1. orthorhombic TaVSe5 in Pmc21: DFT (PBEsol) density of states within about 0.4 eV of the Fermi level 0.523 states/eV per atom, spin polarisation near the Fermi level 28.80 %, largest spin moment on one atom 1.037 μB
2. trigonal Li13Sn5 in P-3m1, at 6 GPa: r2SCAN meta-GGA density of states within about 0.4 eV of the Fermi level 0.160 states/eV per atom
3. hexagonal ZrFe6Ge6 in P6/mmm, spin-paired calculation: DFT-LDA (remark: doubtful) density of states within about 0.4 eV of the Fermi level 1.436 states/eV per atom
4. mu-Ta7Fe6, FM: DFT (PBE) density of states within about 0.4 eV of the Fermi level 1.047 states/eV per atom, spin polarisation near the Fermi level -9.68 %, largest spin moment on one atom 1.369 μB
5. monoclinic W4Mo2Ir3Ag3 in Pm, (001) plane strained biaxially by -1%: r2SCAN meta-GGA density of states within about 0.4 eV of the Fermi level 0.599 states/eV per atom, energy relative to the unstrained cell 5.191 meV/atom, mean in-plane stress, positive in tension -5.249 GPa
6. Nb3MoSi8 in P2/m, on the lattice of W3MoSi8: LAK density of states within about 0.4 eV of the Fermi level 0.251 states/eV per atom
7. monoclinic Nb3AsP2 in Cm, Cm-type order, 42% pairs of dissimilar atoms: LAK density of states within about 0.4 eV of the Fermi level 0.215 states/eV per atom
8. monoclinic In2HfWO7 in Cm: DFT (PBEsol) density of states within about 0.4 eV of the Fermi level 0.349 states/eV per atom